DFT results

Q: What does r2SCAN+rVV10 + transition-state theory with a kT/h prefactor give for an As dangling bond (backed by one As, one Ga and one In) near the interface of Al2O3 on As-terminated In0.5Ga0.5As(001) (1.4 Å into the In0.5Ga0.5As from interface 2, the lower As-terminated (001) face of In0.5Ga0.5As against Al2O3, total charge 0, reaction: among the atoms of As• + HF, a step that breaks As-H and forms As-H) (remark: one path at one site in one model; a more direct path may be much lower; more than one step, with one saddle converged; the products have a lower arrangement; not checked against measurements)?
A: The log10 kr (s⁻¹, ZPE-corrected, T = 125 °C) is -11.7 and the log10 kr (s⁻¹, ZPE-corrected, T = 400 °C) is -1.4.